Simulation summary

## amorphous SiBCN network in which 8% of the atoms are hydrogen (simulation cell Si28B24N54C8H10), reaction Si-C + CH3OH → Si-OCH3 + H-C of one molecule with one Si-C bond, product state for one representative 1.9 Å Si–C bond, attacked Si initially coordinated by 3 N and 1 C, leaving C by 2 B and 2 Si at 99°, 107° and 119° to that bond
r2SCAN+rVV10 results
remark: the glass is a bond-switching model
Si(attacked)–C(leaving) distance: 3.58 angstrom
d(Si–O) between the attacked atom and the O from the molecule: 1.65 angstrom
distance d(O–H) between the molecule's O and the H being transferred: 3.65 angstrom
distance d(C–H) between the leaving and transferred atoms: 1.11 angstrom